Sr(OH)F (Cm); r2SCAN+rVV10; enthalpy of formation: -2.83 eV atom⁻¹